The band of the C-C stretch of CH bonded to two C and Hf (the lower in wavenumber of 2 such; one mode per cell) at the reacting site before the step O-Hf(C5H5)(NMe2)(OH)* + H2O → O-Hf(C5H5)(OH)2* + HNMe2 (earlier: HfCp(NMe2)3 binds at O-H and loses NMe2 as HNMe2, then H2O replaces the grafted group's NMe2 with OH, releasing HNMe2) on α-cristobalite SiO2(101) surface with 4.9 single silanol groups per nm² (1.6 nm² surface cell) was studied in rev-vdW-DF2 (remark: such values missed their lab check in r2SCAN+rVV10), where its harmonic wavenumber equals 1122 cm-1.
the reaction AlH3(N(CH3)3)* → AlH2(N(CH3)3)* + H* on Al-terminated γ-TiAl(110) precovered with 7.3 Br per nm² (1.37 nm² cell) was studied in harmonic transition-state theory on rev-vdW-DF2 (remark: this method missed its lab check on clean surfaces' barriers; the surface itself rearranges; the layer rearranges into a lower form than its reference; an adsorbed state may be short-lived; it may split as it lands; the layer has a lower arrangement that the search missed; counts from the reactant's rearranged layer; the top may be too high, as its layer is in a higher form than the reactant's; may include a further rebuilding of the surface; may be too fast, as any rise to the separated fragments isn't counted), where its log10 of the forward rate constant in s⁻¹ (200 °C) equals 11.0, its log10 of the forward rate constant in s⁻¹ (300 °C) equals 11.4 and its log10 of the forward rate constant in s⁻¹ (400 °C) equals 11.6.
Within DFT (r2SCAN), an O atom (bonded to 4 In; 2.74 Å from the defect) at an O vacancy with one H 3.8 Å away (charge -1; as H on metal; the missing O was bonded to 3 In; the metals nearest to the vacant site are In at 1.8 Å, In at 1.9 Å, In at 2.2 Å, In at 3.5 Å and In at 3.5 Å) in non-crystalline In2O3 (remark: such values missed their lab check; a learned potential made the glass; it may ionize in a larger cell; metals trap two of the electrons, and in HSE06 such forms are almost never as stable as charge +1) is found to have a quadrupole coupling C_Q of ¹⁷O of -2.67 MHz and a field-gradient asymmetry η of 0.39.
An added O atom (bonded to 1 H at 0.96 Å and 1 Ga at 1.83 Å with an angle of 110°; 0.3 Å into the amorphous Al2O3 from the interface) at a Ga dangling bond (backed by two As and one O) with added OH (charge 0; 0.2 Å into the amorphous Al2O3 from the interface) in a stack of Al2O3 on the cation-terminated In0.5Ga0.5As(001) surface was studied in HSE06 ΔSCF (remark: atoms' shifts narrowly missed their lab check; one small model of the interface; the alloy is an ordered stand-in), where its core-level O 1s binding-energy shift (relative to the mean line inside the amorphous Al2O3 without the defect) equals -0.54 eV.
CH3CH2C adsorbed on Al-terminated Ni2Al3(10-11) was studied in rev-vdW-DF2, where its shortest bond from adsorbate C to surface Al equals 2.06 Å, its longest C-C bond length within the adsorbate equals 1.56 Å and its longest C-H bond length within the adsorbate equals 1.11 Å.
Within harmonic transition-state theory on rev-vdW-DF2, the reaction Rh(cod)(Cp)* → Rh(cod)* + (Cp)* on Rh(211) precovered with 11.2 H per nm² (1.78 nm² cell, cod: 1,5-cyclooctadiene) (remark: this method missed its lab check on clean surfaces' barriers; the barrier may be too high, as the path starts above the reactants' lowest state; may be too fast, as any rise to the separated fragments isn't counted) is found to have a log10 of the reaction probability per collision from the gas (300 °C, if the layer doesn't block it) of 0.0.
Within LAK on r²SCAN geometries, an O atom (bonded to 2 In and 1 Ga; 3.83 Å from the defect) at interstitial H (charge +1; as a hydroxyl; nearest metals Ga at 2.3 Å, Ga at 2.4 Å, In at 2.8 Å, Ga at 2.9 Å and In at 3.0 Å) in amorphous InGaZnO_x (In/Ga/Zn molar ratio 1/2/1) (remark: such values missed their lab check; a learned potential made the glass; includes a lasting rearrangement of the glass) is found to have a quadrupole coupling C_Q of ¹⁷O of 4.97 MHz.
An ordered monolayer of the carboxylic acid C13H10O2 (R-COOH → RCOO* + ½ H2, R = biphenyl-4-yl) on bare Al(111) substrate (areal density 4.84 nm⁻², 2-molecule supercell) was studied in BEEF-vdW on rev-vdW-DF2 geometries (remark: not checked against measurements; a thicker slab binds a little more weakly), where its reaction energy per molecule (from the uncoated surface and the gas, negative if favourable) equals -2.05 eV.
Within hybrid DFT (HSE06), Sb on Y's site in cubic Y2O3 (Ia-3) (on the Y site with 6 O neighbours at a mean 2.28 Å, net spin 1 μB at charge -1 and 0 μB at charge -2) (remark: one charge is never the lowest (negative U); such values missed their lab check) is found to have a relaxation energy (charge -1, from the geometry of charge -2) of 1.06 eV, a Huang Rhys factor (charge -1, from the geometry of charge -2) of 36, an effective phonon energy (charge -1, along the -1/-2 configuration coordinate) of 24 meV, a relaxation energy (charge -2, from the geometry of charge -1) of 1.19 eV, a Huang Rhys factor (charge -2, from the geometry of charge -1) of 37 and an effective phonon energy (charge -2, along the -1/-2 configuration coordinate) of 27 meV.
An O atom (bonded to 2 In and 2 Zn; 2.67 Å from the defect) at an O vacancy (charge 0; the missing O was bonded to 2 In and 1 Zn; nearest metals In at 1.9 Å, Zn at 2.3 Å, Zn at 2.6 Å, In at 2.7 Å and Zn at 3.2 Å) in amorphous InGaZnO_x (In/Ga/Zn molar ratio 2/1/2) was studied in HSE06 on r²SCAN geometries (remark: such values missed their lab check; a learned potential made the glass; it may ionize in a larger cell), where its quadrupole coupling C_Q of ¹⁷O equals 3.45 MHz.
a vacancy on the Ge site near the interface of SiO2 and relaxed Si0.25Ge0.75 (001) (at a depth of 4.7 Å in the Si0.25Ge0.75 from interface 2, with 3 Ge + 1 Si as nearest neighbors) was studied in TASK (remark: one site in one model; one charge is only metastable; a nearby site is lower; a lower state of another sort isn't counted; includes a wider rearrangement of the stack; the carrier is trapped on other atoms nearby; the same calculation in HSE06 missed its lab check), where its transition level above valence band of Si0.25Ge0.75 (+1/0) equals -0.48 eV.
Within RPBE ΔSCF on r²SCAN+rVV10 geometries, a C atom (bonded to 3 H and N; one of 2 alike) of intact adsorbed SiH3(NMe2) on uncovered (111) face of CoSi2 with a terminal silicon–cobalt–silicon trilayer (θ = 0.91 nm⁻²) (remark: not checked against measurements; at best metastable, as a reacted form is lower) is found to have a core-level C 1s binding-energy shift (relative to C bonded to 3 H and N in gaseous SiH3(NMe2), after adding the adsorbate-free surface's work function) of -0.64 eV.